Calculated properties

compound  space group  functional  result
CdV2O4  I41/a  r2SCAN+U shifted to the HSE06 gap  refractive index at 589 nm (across c) 2.17; refractive index at 589 nm (along c) 2.27
Gd(IO3)3  P21/c  r2SCAN shifted to the HSE06 gap  refractive index at 589 nm (along b) 1.97; refractive index at 589 nm (at 39° from c) 2.02; refractive index at 589 nm (at 49° from a) 2.07
BaAgTeBr  P4/nmm  r2SCAN+rVV10 shifted to the HSE06 gap  refractive index at 589 nm (across c) 2.84; refractive index at 589 nm (along c) 2.60
RbTlBeCl4  P21/m, no. 11  r2SCAN shifted to the HSE06 gap + spin-orbit coupling  refractive index at 589 nm (nearly perpendicular to the bc plane) 1.81; refractive index at 589 nm (at 3° from c) 1.82; refractive index at 589 nm (along b) 1.83